Simulation summary

Q: What does r2SCAN give for cleavage on the (100) plane of LiF in Fm-3m (remark: this method missed its lab check; leaves out plastic flow and lattice trapping)?
A: The Griffith fracture toughness K_Ic (min. over crack front orientations) is 0.357 MPa m^0.5 and the ideally brittle (Griffith) mode I toughness, maximised over crack front orientation is 0.361 MPa m^0.5.

Q: What does r2SCAN give for cleavage on the (-111) plane of HfO2 in P21/c (baddeleyite structure, axes a < b < c, β = 100°) (remark: this method missed its lab check; leaves out plastic flow and lattice trapping)?
A: The Griffith fracture toughness K_Ic (min. over crack front orientations) is 0.83 MPa m^0.5 and the ideally brittle (Griffith) mode I toughness, maximised over crack front orientation is 0.88 MPa m^0.5.

Q: What does r2SCAN give for mode I cleavage on (0001) in Pd2Al3 in P-3m1 (D513 structure) (remark: this method missed its lab check; leaves out plastic flow and lattice trapping)?
A: The ideal brittle (Griffith) fracture toughness under mode I loading is 0.85 MPa m^0.5.

Q: What does r2SCAN give for mode I cleavage on (211) in niobium(IV) carbide in Fm-3m (remark: this method missed its lab check; may depend on the slab's thickness; r2SCAN probably overstates the clean faces' magnetism; leaves out plastic flow and lattice trapping)?
A: The Griffith fracture toughness K_Ic (min. over crack front orientations) is 1.75 MPa m^0.5 and the ideally brittle (Griffith) mode I toughness, maximised over crack front orientation is 1.78 MPa m^0.5.